Computed values

Task: estimate the HSE06 ΔSCF on r2SCAN geometries result for Ta on Hf's site next to Y on Zr's site in HfZrO4 (Pc) (polar orthorhombic phase, Hf and Zr in alternate (001) planes, charge 0, atom: Y with 8 O at 2.19 to 3.05 Å, part of the defect) (remark: such values missed their lab check, which had only other elements).
Answer: Y 3d core-level binding energy shift relative to substitutional Y on the Hf site in charge state -1 0.27 eV